Computed values

NiCu2Al (I4/mmm), (100) surface, 3.5 Å film; HSE06 (remark: doubtful); workfunction 4.45 eV
(100) intermetallic VGa₃ surface (I4/mmm), 7.4 Å thick film; HSE06; workfunction 4.48 eV
(100) YPdBC surface (P4/nmm), 5.6 Å thick film; BEEF-vdW; workfunction 4.07 eV
intermetallic NbW, (111) thin film, thickness ≈ 7 Å, Mo substituted for the outermost Nb; AM05; workfunction 3.69 eV
NbPtCu (P-6m2), (11-20) surface, 4.3 Å film; LDA; workfunction 4.95 eV
yttrium ruthenium antimonide (Y₆RuSb₂) (P-62m), (10-10) surface, 14.1 Å thick film; WC; workfunction 2.40 eV
tantalum tin sulfide (TaSnS₄) (C2/m), atomically thin sheet, 2-layer-thick film; mBEEF (remark: doubtful); workfunction 6.00 eV
(110) intermetallic YRhPdZn surface (F-43m), 6.8 Å thick film; HSE06; workfunction 3.50 eV
(100) intermetallic ScAuAg surface (P4/nmm), 8.8 Å thick film; mTASK; workfunction 3.14 eV
Mo2CrRuN4 (P3m1), (11-20) surface, 5.6 Å film; r2SCAN+rVV10; workfunction 4.49 eV
(100) intermetallic MgTi₂Pt₂ surface (P4/mbm), 11.3 Å thick film; PBEsol; workfunction 4.12 eV
GeTiSe₃ (R-3), atomically thin sheet, 1L; r2SCAN (remark: doubtful); workfunction 4.87 eV